[mBEEF] V₃MoGe₈ [Immm] (remark: doubtful: it includes the strain energy of another functional's geometry): ΔE_mix vs. I4/mmm MoGe₂ and I4/mmm VGe₂ = -3.755 meV/atom